Formula & Space group & Case & Theory & Remark & Result \\
\hline
Fe2Co5Ni & I4/mmm, no. 139 & uniaxial [001] strain of -1% & PBEsol & - & mean density of states in a window of roughly ±0.2 eV centred on E_F 1.031 states/eV per atom; spin polarization ratio near the Fermi energy -54.36 %; largest single-site spin moment (m_max) 2.533 Bohr magnetons; magnetocrystalline anisotropy energy E_MCA (positive favors an easy axis) -0.009 meV per atom; magneto-crystalline anisotropy energy (MAE) per volume (positive values favour an easy axis) -0.141 MJ/m³; orbital magnetic moment of the most magnetic element 0.047 Bohr magnetons \\
PdCu4 & Immm, no. 71 & - & AM05 & - & mean density of states in a window of roughly ±0.2 eV centred on E_F 0.322 states/eV per atom \\
Ag4PtCu3 & C2/m, no. 12 & - & SG4 & - & mean density of states in a window of roughly ±0.2 eV centred on E_F 0.271 states/eV per atom \\
Hf2NbS5Te & Cm, no. 8 & - & LDA & - & mean density of states in a window of roughly ±0.2 eV centred on E_F 0.405 states/eV per atom \\
Sc4BiS3 & I4/mmm & - & PBEsol & - & mean density of states in a window of roughly ±0.2 eV centred on E_F 0.470 states/eV per atom \\
Ir3Ag4Cu & P2/m, no. 10 & - & r²SCAN & - & mean density of states in a window of roughly ±0.2 eV centred on E_F 0.973 states/eV per atom \\
CrNb4 & I4/m, no. 87 & using the TaNb4 cell parameters & PBEsol & - & mean density of states in a window of roughly ±0.2 eV centred on E_F 1.380 states/eV per atom \\
Pt2ZrS3Te3 & P3m1 & - & LDA & - & mean density of states in a window of roughly ±0.2 eV centred on E_F 0.422 states/eV per atom \\
La2Zn2SiGe & P-6m2, no. 187 & - & PBEsol & - & mean density of states in a window of roughly ±0.2 eV centred on E_F 0.739 states/eV per atom \\
iridium monoboride & Cmcm, no. 63 & biaxially strained by +3% in the (010) plane, cell otherwise fixed & HSEsol & - & mean density of states in a window of roughly ±0.2 eV centred on E_F 0.071 states/eV per atom; E_strained − E_unstrained 41.25 meV per atom; mean in-plane stress (negative in compression) 19.10 GPa \\
iron carbide & R-3c, no. 167 & ↑↑↓ spin order & OFR2 & - & mean density of states in a window of roughly ±0.2 eV centred on E_F 0.959 states/eV per atom; spin polarization ratio near the Fermi energy 12.94 %; largest single-site spin moment (m_max) 2.043 Bohr magnetons \\
Ru3Pt & Imm2, no. 44 & strained +3% in shear between [100] and [010] & r²SCAN & - & mean density of states in a window of roughly ±0.2 eV centred on E_F 1.037 states/eV per atom; avg. Fermi velocity v_F 3.982 10⁵ m/s; E_strained − E_unstrained 4.469 meV per atom; σ_shear 3.449 GPa \\
Ti2WAl2 & C2/m & +1.2% biaxial strain in the (001) plane & r²SCAN & - & mean density of states in a window of roughly ±0.2 eV centred on E_F 0.690 states/eV per atom; E_strained − E_unstrained 4.457 meV per atom; mean in-plane stress (negative in compression) 3.559 GPa \\
platinum diselenide & Pnnm, no. 58 & - & optB88-vdW & - & mean density of states in a window of roughly ±0.2 eV centred on E_F 0.597 states/eV per atom \\
Ce2CuRuSi2 & P-4m2, no. 115 & - & PBEsol & doubtful & mean density of states in a window of roughly ±0.2 eV centred on E_F 2.323 states/eV per atom \\
Y2RuPt3Si4 & P-4m2 & - & v2-sregTM & - & mean density of states in a window of roughly ±0.2 eV centred on E_F 0.317 states/eV per atom \\
Na2TiN2 & P-3m1, no. 164 & - & PBEsol & - & mean density of states in a window of roughly ±0.2 eV centred on E_F 0.249 states/eV per atom \\
Nb2CoCu & I4/mmm, no. 139 & uniaxial [110] strain of -3% & SG4 & - & mean density of states in a window of roughly ±0.2 eV centred on E_F 0.863 states/eV per atom \\
zirconium diselenide & R3m, no. 160 & using the MoSe2 cell parameters & MVS & - & mean density of states in a window of roughly ±0.2 eV centred on E_F 0.238 states/eV per atom; avg. Fermi velocity v_F 2.532 10⁵ m/s \\
RhAuCu4 & Pmmm & - & LDA & - & mean density of states in a window of roughly ±0.2 eV centred on E_F 0.732 states/eV per atom \\
Ti3RuZn2 & P4/mmm, no. 123 & - & HSEsol & - & mean density of states in a window of roughly ±0.2 eV centred on E_F 0.211 states/eV per atom \\
Fe2RhCo2NiGa2 & P-4m2 & - & HISS & - & mean density of states in a window of roughly ±0.2 eV centred on E_F 0.122 states/eV per atom; spin polarization ratio near the Fermi energy 99.63 %; largest single-site spin moment (m_max) 3.521 Bohr magnetons \\
Sc2FeCo3 & R-3m, no. 166 & - & PBEsol & - & mean density of states in a window of roughly ±0.2 eV centred on E_F 1.182 states/eV per atom; spin polarization ratio near the Fermi energy -21.23 %; isotropic shear modulus μ (Hill approximation) 60.92 GPa; E_VRH 154.9 GPa; second-order elastic constant C11 205.3 GPa; second-order elastic constant C12 75.75 GPa \\
Rh2NiAl4 & R-3m & -3% biaxial strain in the (0001) plane & LDA & - & mean density of states in a window of roughly ±0.2 eV centred on E_F 0.261 states/eV per atom \\
In2Cu3 & R-3m, no. 166 & - & rVV10 & doubtful: it relaxed to a cell whose proportions differ from the given one's by over 8% & mean density of states in a window of roughly ±0.2 eV centred on E_F 0.387 states/eV per atom \\
B2 TiIr & - & - & LDA & - & mean density of states in a window of roughly ±0.2 eV centred on E_F 1.731 states/eV per atom \\
ScTi4Ga5 & P4/mmm, no. 123 & - & MS0 & - & mean density of states in a window of roughly ±0.2 eV centred on E_F 0.591 states/eV per atom; spin polarization ratio near the Fermi energy 8.18 %; largest single-site spin moment (m_max) 0.438 Bohr magnetons \\
CaCoSb2 & P4/nmm, no. 129 & - & r²SCAN & - & mean density of states in a window of roughly ±0.2 eV centred on E_F 0.530 states/eV per atom; spin polarization ratio near the Fermi energy 0.08 %; largest single-site spin moment (m_max) 0.981 Bohr magnetons \\
Au6InSn2 & C2/m, no. 12 & - & HSE06 & - & mean density of states in a window of roughly ±0.2 eV centred on E_F 0.288 states/eV per atom \\
Ag4CuNiSn2 & Pm, no. 6 & uniaxial [100] strain of +0.5% & BLYP & doubtful: it relaxed to a cell whose proportions differ from the given one's by over 8% & mean density of states in a window of roughly ±0.2 eV centred on E_F 0.394 states/eV per atom; E_strained − E_unstrained 0.060 meV per atom; σ (uniaxial, tension positive) 0.181 GPa \\
nickel disilicide & Fm-3m, no. 225 & -1.5% isotropic strain within the (001) plane & PBEsol & - & mean density of states in a window of roughly ±0.2 eV centred on E_F 0.296 states/eV per atom; avg. Fermi velocity v_F 6.517 10⁵ m/s; mean in-plane stress (negative in compression) -2.047 GPa \\
AgTi7 & Fm-3m & - & PBEsol & - & mean density of states in a window of roughly ±0.2 eV centred on E_F 1.859 states/eV per atom \\